Formula	Space group	Functional	Remark	Alloy formation enthalpy from the Fm-3m parent compounds ScN and ScAs [meV atom⁻¹]
Sc4As3N	Pm-3m	r2SCAN-L	doubtful: the cell and its end members may not have kept one structure	361.0